Calculated properties

When out-diffusion of hydrogen at the C54-TiSi<sub>2</sub>(111) surface with Si termination (axes a < b < c, the most weakly bound atom of an adsorbed layer of 10.3 H atoms/nm² (7 per cell), with the others left on the surface, from its most stable site 2.15 to 4.3 Å deep to that up to 2.15 Å deep) is calculated with r²SCAN+rVV10 on rescaled rev-vdW-DF2 geometries (remark: not checked against measurements; the clean surface is partly reconstructed; the shallow and deep sites lie at nearly one depth; the layer reconstructs the surface, and other reconstructions may be lower), the overall barrier (without zero-point energy) is 0.11 eV.